Task: estimate the HSE06 hybrid DFT result for C18H16N4O2S [P1, No. 1].
Answer: calculated E_g^dir 4.03 eV and calculated energy gap including spin-orbit interaction 3.98 eV

Task: estimate the r2SCAN meta-GGA result for Fe2CoAl4 [I4/mmm, No. 139].
Answer: μ_Fe 1.87 μB, μ_Co -1.27 μB and μ_Al -0.04 μB

Task: estimate the r2SCAN meta-GGA result for Sc2Pd3Si [P63/mmc].
Answer: average partial charge on scandium by Bader partitioning 1.60 e, average partial charge on palladium by Bader partitioning -1.04 e and average partial charge on silicon by Bader partitioning -0.06 e

Task: estimate the r2SCAN meta-GGA result for PdAgZn2 [Fm-3m, No. 225].
Answer: bulk modulus 135 GPa

Q: What does r2SCAN+U give for Eu2PuMoO6 [C2/m]?
A: The μ_Eu is 6.43 μB, the μ_Pu is 3.63 μB and the μ_Mo is 1.62 μB.

Task: estimate the r2SCAN meta-GGA result for azurite (Cu3(CO3)2(OH)2).
Answer: hole effective mass along b 5.9 m0, effective mass of holes in a direction inclined at 27° to [10−1] 12 m0 and effective mass of holes in a direction inclined at 12° to [101] 18 m0

Q: What does r2SCAN+rVV10 give for RbPuGeS4 [P-1, No. 2]?
A: The 4p-projected electron count per Rb site in the occupied bands is 6.0, the rubidium 4p band centre (filled states only, valence band top at zero) is -11.00 eV, the 6d-projected electron count per Pu site in the occupied bands is 1.9, the 5f-projected electron count per Pu site in the occupied bands is 5.3, the plutonium 5f band centre (filled states only, valence band top at zero) is -0.65 eV and the 4s-projected electron count per Ge site in the occupied bands is 1.1.

Task: estimate the r2SCAN+rVV10 result for K3IrCl6 [P2_1/c, No. 14].
Answer: electron mass 3° off the c-axis 1.5 m0, b-axis electron effective mass 1.9 m0 and electron effective mass m* along a direction tilted 3° from the reciprocal axis a* 4.7 m0

Q: What does r2SCAN+rVV10 give for Sr6SbP3 [P2_1/m, No. 11]?
A: The 5s-projected electron count per Sb site in the occupied bands is 1.8, the antimony 5s band centre (filled states only, valence band top at zero) is -8.00 eV, the 5p-projected electron count per Sb site in the occupied bands is 5.0, the antimony 5p band centre (filled states only, valence band top at zero) is -1.11 eV, the 3p-projected electron count per P site in the occupied bands is 4.9 and the phosphorus 3p band centre (filled states only, valence band top at zero) is -1.35 eV.

Q: What does r2SCAN meta-GGA give for pyrite-type osmium dioxide?
A: The Fermi-level density of states g(E_F) in the presence of SOC is 0.41 per eV per atom and the cohesive energy with SOC is 5.49 eV per atom.
Measurements on OsO2 (P42/mnm) find a cohesive energy of 5.47 eV per atom (heats of formation).

Task: estimate the r2SCAN+U result for RbMnCl3·2H2O [P-1].
Answer: magnetization M 0.00 μ_B/atom

Task: estimate the r2SCAN meta-GGA result for Zn4Ga3 [Immm, No. 71].
Answer: intraband plasma frequency 11.02 eV, rms electron group velocity at E_F 15.2 ×10⁵ m/s, electrical resistivity times electron MFP 6.54 ×10⁻¹⁶ Ω m², minimum unscreened plasma frequency 10.81 eV, ω_p,max 11.20 eV and ρ × λ (best axis) 6.28 ×10⁻¹⁶ Ω m²

Q: What does r2SCAN meta-GGA give for Hf5Fe4Rh [P4/mmm]?
A: The d_NN(Hf–Fe) is 2.69 angstrom and the d_NN(Hf–Rh) is 2.80 angstrom.

Task: estimate the r2SCAN+U+rVV10 result for V6O5F19 [P1, No. 1].
Answer: electron effective mass m* along a direction tilted 4° from the reciprocal axis a* 5.6 m0 and conduction-band effective mass at 4° to the b direction 6.4 m0

Task: estimate the r2SCAN+U result for CoSn(PO4)2 [P2_1/m, No. 11].
Answer: electric field gradient V_zz at Co 10.3 ×10²¹ V/m², Co-site field-gradient asymmetry parameter 0.41, absolute value of eQV_zz/h at the cobalt nucleus 105 MHz, frequency of the uppermost Co NQR line 22.1 MHz, electric field gradient V_zz at Sn 8.24 ×10²¹ V/m² and Sn-site field-gradient asymmetry parameter 0.79

Task: estimate the r2SCAN+rVV10 result for C8H24F6N2Tc [R-3, No. 148].
Answer: absolute value of eQV_zz/h at the technetium nucleus 0.335 MHz, frequency of the uppermost Tc NQR line 0.056 MHz, electric field gradient V_zz at F 10.1 ×10²¹ V/m² and F-site field-gradient asymmetry parameter 0.01